{"formula": "S2 Se3 Sn4 Te3", "sg": "Cm", "xc": "r2SCAN+D3(BJ)", "DOS within ~0.4 eV of E_F [states/eV per atom]": 0.141}
{"formula": "Al2 Hg1 Sr1 Zn1", "sg": "Cmcm", "xc": "MS-B86bl", "DOS within ~0.4 eV of E_F [states/eV per atom]": 0.363, "formation energy referenced to the I4/mmm phases of SrZn2Al2 and SrHg2Al2 [meV per atom]": -9.447}